hybrid DFT (HSE06) predicts that the complex formed by an O interstitial and an O interstitial in hexagonal La₂O₃ (No. 164) (charge -1, spin 1/2, about C1 symmetry) (remark: this charge is never the stable one) has a total spin population on the La atoms of -0.01 electrons and a total spin population on the O atoms of 1.01 electrons.